We ran HSE on LuOF in P21/c and found that its formation energy from the elements is -4.0 eV/atom.
When rhombohedral CsSbBr6 in R-3m is calculated with r2SCAN+rVV10, the formation energy from the elements is -0.9 eV/atom.
We ran r²SCAN on monoclinic NaBa2ScO2(O2)2 in C2 and found that its formation energy from the elements is -2.4 eV/atom.
When Ca(OH)2 in Pmn21 is calculated with r2SCAN+rVV10, the formation energy from the elements is -2.0 eV/atom. In experiments on Ca(OH)2 (portlandite, P-3m1), the formation enthalpy is -235.8 kcal/mol, or -2.045 eV/atom (298 K).
When orthorhombic NaSr in Cmcm is calculated with GGA-PBE, the formation energy from the elements is 0.0 eV/atom.
When tetragonal Gd2SbO4Cl in I4/mmm is calculated with r2SCAN+rVV10, the formation energy from the elements is -2.9 eV/atom.
We ran GGA-PBEsol on orthorhombic NdZn2 in Imma and found that its formation energy from the elements is -0.4 eV/atom.
We ran HSE on BaAgS2 in C2/m and found that its formation energy from the elements is -1.2 eV/atom.
When tetragonal lanthanum niobate in I41/amd is calculated with r²SCAN, the formation energy from the elements is -3.3 eV/atom.
When SrTcCoSi2 in P4/nmm is calculated with r²SCAN, the formation energy from the elements is -0.4 eV/atom.
When hexagonal Pd2PbSb in P-6m2 is calculated with r²SCAN, the formation energy from the elements is -0.4 eV/atom.
We ran r²SCAN on hexagonal Na3Li6Ba2Mg2 in P6/mmm and found that its formation energy from the elements is 0.1 eV/atom.
When KAl2H7 in P-1 is calculated with r²SCAN, the formation energy from the elements is -0.2 eV/atom.
When rhombohedral Ni3O3F in R-3m is calculated with r2SCAN+U, the formation energy from the elements is -1.3 eV/atom.
When BaMgAg in Pnma is calculated with GGA-PBE, the formation energy from the elements is -0.2 eV/atom.
When orthorhombic HoAgSe2 in P212121 is calculated with r²SCAN, the formation energy from the elements is -1.4 eV/atom.